formula	space group	system	method	result
V₂ZnC MAX phase	-	-	G₀W₀@r2SCAN	G0W0 electron lifetime at 2 eV 4.0 fs; G0W0 electron inelastic scattering length at 2 eV 0.7 nm; G0W0 electron inelastic scattering length at 5 eV 0.4 nm; G0W0 hole lifetime at 2 eV 4.0 fs; G0W0 hole inelastic mean free path at 2 eV 1.0 nm
1T-NbS2	P-3m1	-	G₀W₀@r2SCAN	G0W0 electron lifetime at 2 eV 2.1 fs; G0W0 electron inelastic scattering length at 2 eV 0.7 nm; G0W0 electron inelastic scattering length at 5 eV 0.7 nm; G0W0 hole lifetime at 2 eV 7.1 fs; G0W0 hole inelastic mean free path at 2 eV 3.3 nm
L12 TiPt₃	Pm-3m	-	G₀W₀@r2SCAN	G0W0 electron lifetime at 2 eV 2.4 fs; G0W0 electron inelastic scattering length at 2 eV 1.3 nm; G0W0 electron inelastic scattering length at 5 eV 1.3 nm; G0W0 hole lifetime at 2 eV 10.2 fs; G0W0 hole inelastic mean free path at 2 eV 4.6 nm
orthorhombic CoTe₂ (cobalt ditelluride)	Pnma	start: r²SCAN	G₀W₀@r2SCAN	G0W0 electron lifetime at 2 eV 4.3 fs; G0W0 electron inelastic scattering length at 2 eV 1.6 nm; G0W0 hole lifetime at 2 eV 3.7 fs; G0W0 hole inelastic mean free path at 2 eV 0.7 nm; G0W0 electron inelastic scattering length at 5 eV 2.2 nm
cubic Ti₃Sb	-	start: r²SCAN	G₀W₀@r2SCAN	G0W0 electron lifetime at 2 eV 3.7 fs; G0W0 electron inelastic scattering length at 2 eV 0.9 nm; G0W0 hole lifetime at 2 eV 1.8 fs; G0W0 hole inelastic mean free path at 2 eV 0.4 nm; G0W0 electron inelastic scattering length at 5 eV 0.4 nm
hexagonal Nb₃AlC₂	P6₃/mmc	-	G₀W₀@r2SCAN	G0W0 electron lifetime at 2 eV 8.7 fs; G0W0 electron inelastic scattering length at 2 eV 3.1 nm; G0W0 electron inelastic scattering length at 5 eV 0.7 nm; G0W0 hole lifetime at 2 eV 10.6 fs; G0W0 hole inelastic mean free path at 2 eV 3.4 nm
Pb2SnAs2	R-3m	start: r²SCAN	G₀W₀@r2SCAN	G0W0 electron lifetime at 2 eV 10.5 fs; G0W0 electron inelastic scattering length at 2 eV 13.2 nm; G0W0 hole lifetime at 2 eV 11.7 fs; G0W0 hole inelastic mean free path at 2 eV 8.1 nm; G0W0 electron inelastic scattering length at 5 eV 2.2 nm
hexagonal HfBeB	P-6m2	-	G₀W₀@r2SCAN	G0W0 electron lifetime at 2 eV 8.9 fs; G0W0 electron inelastic scattering length at 2 eV 6.0 nm; G0W0 electron inelastic scattering length at 5 eV 2.4 nm; G0W0 hole lifetime at 2 eV 3.9 fs; G0W0 hole inelastic mean free path at 2 eV 2.1 nm
Ti3AgN	Pm-3m	start: r²SCAN	G₀W₀@r2SCAN	G0W0 electron lifetime at 2 eV 2.7 fs; G0W0 electron inelastic scattering length at 2 eV 0.4 nm; G0W0 hole lifetime at 2 eV 3.4 fs; G0W0 hole inelastic mean free path at 2 eV 1.4 nm; G0W0 electron inelastic scattering length at 5 eV 0.3 nm
cubic TaZn₃	Pm-3m	-	G₀W₀@r2SCAN	G0W0 electron lifetime at 2 eV 12.0 fs; G0W0 electron inelastic scattering length at 2 eV 6.1 nm; G0W0 electron inelastic scattering length at 5 eV 1.5 nm; G0W0 hole lifetime at 2 eV 4.4 fs; G0W0 hole inelastic mean free path at 2 eV 3.2 nm
TaW3	Immm	-	G₀W₀@r2SCAN	G0W0 electron lifetime at 2 eV 19.6 fs; G0W0 electron inelastic scattering length at 2 eV 14.0 nm; G0W0 electron inelastic scattering length at 5 eV 1.4 nm; G0W0 hole lifetime at 2 eV 11.5 fs; G0W0 hole inelastic mean free path at 2 eV 5.0 nm
NaZn2Bi2	P-3m1	-	G₀W₀@r2SCAN	G0W0 electron lifetime at 2 eV 12.8 fs; G0W0 electron inelastic scattering length at 2 eV 7.0 nm; G0W0 electron inelastic scattering length at 5 eV 1.8 nm; G0W0 hole lifetime at 2 eV 2.9 fs; G0W0 hole inelastic mean free path at 2 eV 1.6 nm